interstitial H near the interface of SiO2 on Si(001) under 1.5% biaxial compression, 8.3 Å into the Si from interface 1, bonded to 2 Si at charge +1, bonded to 1 Si at charge -1, Fermi level at the VBM of Si, against H2 molecules / HISS (remark: one site in one model; not checked against measurements) / E<sub>form</sub>(q = +1): 0.84 eV / E<sub>form</sub>(q = 0): 1.89 eV / E<sub>form</sub>(q = -1): 2.73 eV
SiHF<sub>3</sub>* → SiHF<sub>2</sub>* + F* on the Ni/Si-terminated NiSi(010) surface (lattice parameters b < a < c) / RPBE//rev-vdW-DF2 (remark: not checked against measurements) / reaction energy with each species adsorbed separately: -0.54 eV
m-HfO<sub>2</sub>, tantalum interstitial (Ta<sub>i</sub>), lowest-energy state along the hop path / r2SCAN (remark: a rival form or path lies close; not checked against measurements) / ΔV<sub>rel</sub> (q = +2, E<sub>F</sub> = E<sub>V</sub>): 15.2 Å³ / relaxation volume at charge +2, Fermi level at the bottom of the conduction band: 17.0 Å³
amorphous SiO<sub>2</sub> with 4.1 OH/nm², Hf(NO3)4 adsorbed, 10 Pa gas pressure, 1.45 nm² cell / transition-state theory on r2SCAN+rVV10 (remark: not checked against measurements; one patch of a glass that a learned potential made; the slab has a lower form) / log₁₀ of the equilibrium fractional surface coverage of the undissociated molecule at 250 °C, reactions excluded: -2.4
amorphous Al2O3 with 7.2 OH per nm², reaction C2H5O* + H2O → EtOH + OH* at a full inhibitor layer of ethanol (bound by EtOH + OH* → C2H5O* + H2O; 5.4 per nm²), 1.11 nm² cell, gas at 10 Pa / transition-state theory on ωB97M-V//r2SCAN+rVV10 (remark: r2SCAN+rVV10 missed its lab check on layers' densities and losses; one patch of a glass that a learned potential made; the loss may only thin the layer; the reference surface relaxed to a lower form; the slab has a lower form) / log10(r<sub>net</sub> / s⁻¹) per site at 150 °C, competing reactions neglected: -0.2 / log10(r<sub>net</sub> / s⁻¹) per site at 250 °C, competing reactions neglected: 0.0 / log10(r<sub>net</sub> / s⁻¹) per site at 350 °C, competing reactions neglected: 0.1 / log10(r<sub>net</sub> / s⁻¹) per site at 450 °C, competing reactions neglected: 0.2
amorphous In-Ga mixed oxide with a molar In-to-Ga ratio of 1:1, O atom (bonded to 2 In and 1 Ga; 3.18 Å from the defect) at interstitial H (charge -1; as a hydroxyl; nearest metals In at 2.4 Å, Ga at 2.5 Å, In at 2.5 Å, In at 2.7 Å and Ga at 3.0 Å) / r2SCAN (remark: not checked against measurements; a learned potential made the glass; metals trap two of the electrons, and in HSE06 such forms are almost never as stable as charge +1; includes a lasting rearrangement of the glass; without the cell's charged background, about 0.2 eV higher per unit of positive charge; with the core hole its sign may differ) / initial-state O 1s core-level binding energy shift relative to the O average in the defect-free film: -0.61 eV / initial-state ΔBE(O 1s) vs. the same atom without the defect: -0.43 eV
amorphous mixed oxide of indium, gallium and zinc in the atomic proportions 1:1:4, O atom (bonded to 1 Ga and 2 Zn; 2.56 Å from the defect) at interstitial H (charge +1; as a hydroxyl; nearest metals Zn at 2.3 Å, Zn at 2.5 Å, Zn at 2.5 Å, In at 2.6 Å and Ga at 2.7 Å) / r2SCAN (remark: such values missed their lab check; a learned potential made the glass) / oxygen-17 quadrupolar coupling C_Q: 5.23 MHz / EFG asymmetry parameter η: 0.56
rearranged form of amorphous Si3N4 with NH2 and NH, one impact of a neutral 15 eV Ar atom, incident along the normal, aimed at a point 0.1 Å from the highest Si atom, on a line that passes 0.60 Å from H 0.7 Å above the top and 0.66 Å from N at the top, slab at 0 K, at the moment of the greatest force on the projectile / r2SCAN molecular dynamics (remark: one trajectory, not a mean; a learned potential made the glass) / force on the incident particle: 12.4 eV/Å / distance from the impinging particle to its closest nitrogen neighbor: 1.92 Å / projectile depth below the topmost host atom (negative if above): -1.48 Å
asymmetric Σ27 35.4° (1 -4 1)/(-11 -4 5) GB in CsCl-type NiAl with Ni on Al sites, antisites at 7.66 at./nm² in the lowest-energy distribution found / LAK + Landauer transport (remark: the same calculation in r2SCAN missed its lab check on pure metals' clean boundaries; may depend on the cell's size) / resistance-area product: 1.00 fΩ m² / mean electron reflection probability for incidence from the (1 -4 1) grain: 49.8 % / mean electron reflection probability for incidence from the (-11 -4 5) grain: 51.1 % / area-normalized Landauer conductance: 0.5032 ×10¹⁵ S/m²
aqueous conversion of [ScF(OH)(H2O)4]⁺ (octahedral, singlet) to [ScF(OH)(H2O)5]⁺ (pentagonal bipyramidal, singlet), equation balanced using liquid H2O / PBE0-D3(BJ)/SMD//B3LYP-D4 with no outer waters (remark: not checked against measurements) / standard Gibbs energy change (ΔG°, 25 °C): 24.6 kJ/mol
surface reaction CN(a) → C(a) + N(a) on the W(110) facet / harmonic transition-state theory on RPBE//rev-vdW-DF2 / log10(k<sub>f</sub>/s⁻¹) at 200 °C: -2.2 / log10(k<sub>f</sub>/s⁻¹) at 300 °C: 0.5 / log10(k<sub>f</sub>/s⁻¹) at 400 °C: 2.4 / 300 °C reverse rate constant per site at unit coverages, log10(k/s⁻¹): -4.5
hexagonal wurtzite Al<sub>0.67</sub>Sc<sub>0.33</sub>N having Ca on 12.5% of its cation sites and compensating vacancies on 4.17% of its N sites, no applied stress, one SQS realization with cell contents Al<sub>26</sub>Sc<sub>16</sub>Ca<sub>6</sub>N<sub>46</sub> / HSE06 (remark: not checked against measurements) / a lattice parameter: 3.384 Å / c: 4.907 Å
layer of adsorbed CH<sub>3</sub> on Si/Ti-terminated C54-phase TiSi<sub>2</sub>(131) (lattice parameters a < b < c), A = 1.11 nm² / r2SCAN+rVV10//rev-vdW-DF2 (remark: not checked against measurements) / ΔE<sub>ads</sub> per adsorbate (mean, 0.9 nm^-2, negative = exothermic): -2.25 eV / ΔE<sub>ads</sub> per adsorbate (mean, 2.7 nm^-2, negative = exothermic): -2.21 eV / ΔE<sub>ads</sub> per adsorbate (mean, 5.4 nm^-2, negative = exothermic): -2.18 eV / ΔE<sub>ads</sub> per adsorbate (mean, 7.2 nm^-2, negative = exothermic): -2.07 eV / ΔE<sub>ads</sub> per adsorbate (mean, 8.1 nm^-2, negative = exothermic): -1.99 eV / ΔE<sub>ads</sub> per adsorbate (mean, 9.0 nm^-2, negative = exothermic): -1.90 eV
gaseous Ru(C2H4)(CO)⁻, doublet, anion of: carbonyl(ethylene)ruthenium / ωB97X-D3(BJ) / Hirshfeld charge q(Ru): -0.03 e / Hirshfeld fragment charge q(C2H4): -0.50 e / Hirshfeld partial charge on the carbonyl (CO) ligand: -0.47 e / integrated spin density on the Ru atom (Hirshfeld partitioning): 1.12 / Hirshfeld spin population on the ethylene ligand: -0.02 / sum of Hirshfeld spin populations on C and O of the carbonyl ligand: -0.10
sinoite (Si<sub>2</sub>N<sub>2</sub>O), substitutional iron impurity at the silicon site (Fe<sub>Si</sub>), charge 0, spin 2, about C1 symmetry, nucleus: Si with 1 O at 1.62 Å and 3 N at 1.71 to 1.73 Å, 2.98 Å from the atom with the most spin / HSE06 (remark: the isotropic part lacks core polarization) / isotropic hyperfine constant a(²⁹Si): -5.43 MHz / silicon-29 dipolar hyperfine coupling constant (A∥ − A<sub>iso</sub>)/2: -0.73 MHz
amorphous In-Ga-Zn oxide (In:Ga:Zn = 1:4:1), Ga atom (bonded to 5 O; 3.09 Å from the defect) at an O vacancy holding one H (charge -1; as H on metal; the missing O was bonded to 1 In and 2 Ga; nearest metals Ga at 1.7 Å, In at 1.8 Å, Ga at 2.3 Å, Ga at 3.2 Å and Ga at 3.3 Å) / HSE06 on r2SCAN geometries (remark: such values missed their lab check; a learned potential made the glass; metals trap two of the electrons, and in HSE06 such forms are almost never as stable as charge +1) / nuclear quadrupole coupling constant C_Q of ⁷¹Ga: -19.5 MHz